Computed values

When Ba2AuInO4 (space group P4/mmm) is calculated with r2SCAN, the formation energy is -2.10 eV/atom. When Hf2Nb2In (space group P4/nmm) is calculated with PBEsol, the formation energy is -0.11 eV/atom. When SrCaTaN3 (space group Cc) is calculated with r2SCANh, the formation energy is -1.41 eV/atom. We ran r2SCAN on LaMn2NTe2 (space group Imm2) and found that its formation energy is -1.11 eV/atom. When ordered Mg0.75Hg0.25Te (space group P-4m2) is calculated with r2SCAN+rVV10, the formation energy is -0.80 eV/atom. We ran r2SCAN on Nb3ON3 (space group I-43m) and found that its formation energy is -1.48 eV/atom. When LaCu2Be2C (space group I4/mmm) is calculated with r2SCAN, the formation energy is -0.10 eV/atom. We ran r2SCAN+rVV10 on BaTeF6 (space group P-1) and found that its formation energy is -3.05 eV/atom. When NaInGeSe4 (space group I-4) is calculated with r2SCAN+rVV10, the formation energy is -0.70 eV/atom. When cadmium diphosphide (space group I4122) is calculated with r2SCAN, the formation energy is -0.18 eV/atom. We ran r2SCAN+rVV10 on Cs2AgNbSe4 (space group Fddd) and found that its formation energy is -1.12 eV/atom. When LiCa7Y2BiS4F16 (space group I4mm) is calculated with r2SCAN+rVV10, the formation energy is -3.67 eV/atom. When Rb2HgZn2GeTe6 (space group P21) is calculated with r2SCAN+rVV10, the formation energy is -0.50 eV/atom. When CuGe2P3 (space group Cc) is calculated with r2SCAN+rVV10, the formation energy is -0.14 eV/atom. We ran r2SCAN on Ba6IrPt (space group R3) and found that its formation energy is -0.41 eV/atom. When Bi2Te3·4H2O (space group Cm) is calculated with optB86b-vdW, the formation energy is -0.77 eV/atom.